Simulation summary

## Ta (tantalum metal) in Im-3m, tin atoms randomly occupying tantalum lattice sites, defect-to-lattice-site ratio 6.0:100
PBEsol results
typical distance from Sn to the nearest Sn: 3.73 Å
typical distance from Sn to the nearest Ta: 2.87 Å
typical distance from Ta to the nearest Ta: 2.80 Å